Simulation summary

We ran HSE06 on CsBaF3 (R3c) (on the lattice of FrBaF3) and found that its ⟨dNN⟩ is 2.678 angstrom and its mean bond length between the Cs site and its 6 nearest neighbours is 3.120 angstrom.